Simulation summary

Within r2SCAN+rVV10 with HSE06 band edges, an Al vacancy in ordered In0.2Al0.8Sb (space group Imm2) (4d site at (0, 0.4, 1.0)) (remark: further charges may be stable) is found to have a unpaired electrons (charge +1) of 0.00, a unpaired electrons (charge -1) of 2, a unpaired electrons (charge -2) of 1 and a unpaired electrons (charge -3) of 0.00.
A substitutional Cr impurity at the Bi site in SrBi2O6 (space group P-31m) was studied in r2SCAN with HSE06 band edges, where its unpaired electrons (charge +1) equals 0.00, its unpaired electrons (charge 0) equals 1 and its unpaired electrons (charge -1) equals 2.
A Co interstitial in 2H-tungsten diselenide (space group P63/mmc) was studied in r2SCAN+rVV10 with HSE06 band edges, where its unpaired electrons (charge +1) equals 2, its unpaired electrons (charge 0) equals 1 and its unpaired electrons (charge -1) equals 0.00.
Within r2SCAN with HSE06 band edges, a substitutional W impurity at the Ta site in Li5TaO5 (space group C2/m) is found to have a unpaired electrons (charge +1) of 0.00, a unpaired electrons (charge 0) of 1 and a unpaired electrons (charge -1) of 2.
Within r2SCAN+rVV10 with HSE06 band edges, a Cd vacancy in Mg2Cd2TeSe3 (space group C2) is found to have a unpaired electrons (charge +2) of 0.00, a unpaired electrons (charge -1) of 1 and a unpaired electrons (charge -2) of 0.00.
A B vacancy in lead tetraborate (PbB4O7) (space group Pmn21) (Wyckoff site 4b, x = 0.25, y = 0.82, z = 0.97) was studied in r2SCAN with HSE06 band edges (remark: further charges may be stable), where its unpaired electrons (charge +3) equals 0.00, its unpaired electrons (charge +1) equals 0.00, its unpaired electrons (charge -1) equals 0.00, its unpaired electrons (charge -2) equals 1 and its unpaired electrons (charge -3) equals 0.00.
A substitutional O impurity at the P site in Sr3P14 (space group P21/c) (4e site (0.25, 0.0, 0.68)) was studied in r2SCAN with HSE06 band edges, where its unpaired electrons (charge +1) equals 0.00, its unpaired electrons (charge 0) equals 1, its unpaired electrons (charge -1) equals 0.00, its unpaired electrons (charge -2) equals 1 and its unpaired electrons (charge -3) equals 0.00.
A Li interstitial in V2O3(SeO4)2 (space group C2/c) was studied in r2SCAN with HSE06 band edges, where its unpaired electrons (charge +1) equals 0.00 and its unpaired electrons (charge 0) equals 1.
A substitutional N impurity at the Te site in ordered Mg0.5Zn0.5Te (space group P-4m2) was studied in r2SCAN+rVV10 with HSE06 band edges (remark: further charges may be stable), where its unpaired electrons (charge 0) equals 1 and its unpaired electrons (charge -1) equals 0.00.
A substitutional Li impurity at the Mg site in Mg2Al4Si5O18 (space group Cccm) was studied in r2SCAN with HSE06 band edges (remark: further charges may be stable), where its unpaired electrons (charge 0) equals 1 and its unpaired electrons (charge -1) equals 0.00.
Within r2SCAN with HSE06 band edges, Si on B's site in BaAl2O(BO3)2 (space group R32) is found to have a unpaired electrons (charge +1) of 0.00, a unpaired electrons (charge 0) of 1 and a unpaired electrons (charge -1) of 0.00.
Within r2SCAN with HSE06 band edges, Zn on Te's site in Ca3Zn3Te2O12 (space group Ia-3d) is found to have a unpaired electrons (charge 0) of 2, a unpaired electrons (charge -2) of 2, a unpaired electrons (charge -3) of 1 and a unpaired electrons (charge -4) of 0.00.
A substitutional F impurity at the Ge site in zinc-blende Ge0.5Si0.5 was studied in r2SCAN with HSE06 band edges, where its unpaired electrons (charge +1) equals 0.00, its unpaired electrons (charge 0) equals 1 and its unpaired electrons (charge -1) equals 0.00.
Within r2SCAN with HSE06 band edges, a S vacancy in ZnBe2S3 (space group Fdd2) (Wyckoff site 16b, x = 0.02, y = 0.42, z = 0.62) is found to have a unpaired electrons (charge +2) of 0.00, a unpaired electrons (charge 0) of 0.00, a unpaired electrons (charge -1) of 1 and a unpaired electrons (charge -2) of 0.00.
Within r2SCAN+rVV10 with HSE06 band edges, a substitutional Sb impurity at the Ge site in Cu2CdGeTe3S (space group Cm) is found to have a unpaired electrons (charge +1) of 0.00 and a unpaired electrons (charge 0) of 1.
A substitutional F impurity at the O site in Ta9VO25 (space group I-4) (on the 8g position, fractional coordinates 0.18, 0.78, 0.01) was studied in r2SCAN with HSE06 band edges (remark: further charges may be stable), where its unpaired electrons (charge +1) equals 0.00 and its unpaired electrons (charge 0) equals 1.